DFT results

## Mn2Zn6Al (space group Fmmm)
r2SCAN meta-GGA results
3d-projected local density of states at the Fermi level per eV per manganese atom: 0.82
3d-projected local density of states at the Fermi level per eV per zinc atom: 0.009
3p-projected local density of states at the Fermi level per eV per aluminum atom: 0.30